{"formula": "triclinic La7ThTa7SiO32", "sg": "P1", "xc": "r2SCANh", "ρ [g cm⁻³]": 7.85, "formation energy with respect to competing phases [meV per atom]": 41}
{"formula": "Tb4Ga13", "sg": "Cmmm", "xc": "DFT-r2SCAN", "ρ [g cm⁻³]": 7.51, "formation energy with respect to competing phases [meV per atom]": 56, "D(EF) [per eV per atom]": 0.34}
{"formula": "CsCe24O48", "sg": "C2/m", "xc": "DFT-r2SCAN", "ρ [g cm⁻³]": 6.47, "formation energy with respect to competing phases [meV per atom]": 27, "cohesive energy of the solid [eV/atom]": 6.83, "D(EF) [per eV per atom]": 0.30}
{"formula": "hexagonal CrCo2", "sg": "P63/mmc", "xc": "DFT-r2SCAN", "ρ [g cm⁻³]": 8.69, "formation energy with respect to competing phases [meV per atom]": 317, "cohesive energy of the solid [eV/atom]": 3.97, "D(EF) [per eV per atom]": 1.02}
{"formula": "tetragonal VMo2O6", "sg": "P42/mnm", "xc": "DFT-r2SCAN", "ρ [g cm⁻³]": 5.89, "formation energy with respect to competing phases [meV per atom]": 29, "cohesive energy of the solid [eV/atom]": 5.93, "D(EF) [per eV per atom]": 0.31}
{"formula": "tetragonal K2Nb5O9", "sg": "P4/mmm", "xc": "DFT-r2SCAN", "ρ [g cm⁻³]": 5.52, "formation energy with respect to competing phases [meV per atom]": 12, "cohesive energy of the solid [eV/atom]": 6.28, "D(EF) [per eV per atom]": 0.23}
{"formula": "tetragonal ScTi4N4", "sg": "I4/m", "xc": "DFT-r2SCAN", "ρ [g cm⁻³]": 4.94, "formation energy with respect to competing phases [meV per atom]": 37, "cohesive energy of the solid [eV/atom]": 6.47, "D(EF) [per eV per atom]": 0.32}
{"formula": "NaH2S3", "sg": "P1", "xc": "r2SCAN+rVV10", "ρ [g cm⁻³]": 1.84, "cohesive energy of the solid [eV/atom]": 2.92}
{"formula": "PdTi2O6", "sg": "P42/mnm", "xc": "DFT-r2SCAN", "ρ [g cm⁻³]": 5.23, "formation energy with respect to competing phases [meV per atom]": 31, "cohesive energy of the solid [eV/atom]": 5.73}
{"formula": "ScIrMo3O12", "sg": "R-3", "xc": "r2SCAN+U", "ρ [g cm⁻³]": 3.83, "formation energy with respect to competing phases [meV per atom]": 31}
{"formula": "rhombohedral PbZn6Pd7F42", "sg": "R-3", "xc": "r2SCAN0", "ρ [g cm⁻³]": 5.16, "formation energy with respect to competing phases [meV per atom]": 0}
{"formula": "RbLiO2", "sg": "Pnma", "xc": "DFT-r2SCAN", "ρ [g cm⁻³]": 3.65, "formation energy with respect to competing phases [meV per atom]": 23, "cohesive energy of the solid [eV/atom]": 3.36}
{"formula": "cubic Cd30SiSe32", "sg": "P-43m", "xc": "r2SCAN+rVV10", "ρ [g cm⁻³]": 5.54, "formation energy with respect to competing phases [meV per atom]": 34, "cohesive energy of the solid [eV/atom]": 2.77}
{"formula": "monoclinic TlSi3P2", "sg": "C2/m", "xc": "r2SCAN+rVV10", "ρ [g cm⁻³]": 4.46, "cohesive energy of the solid [eV/atom]": 4.07}
{"formula": "orthorhombic HfTa2N4", "sg": "Cmcm", "xc": "DFT-r2SCAN", "ρ [g cm⁻³]": 12.76, "formation energy with respect to competing phases [meV per atom]": 59, "cohesive energy of the solid [eV/atom]": 7.36, "D(EF) [per eV per atom]": 0.36}
{"formula": "TiSi2N4", "sg": "R-3m", "xc": "DFT-r2SCAN", "ρ [g cm⁻³]": 3.63, "cohesive energy of the solid [eV/atom]": 6.04}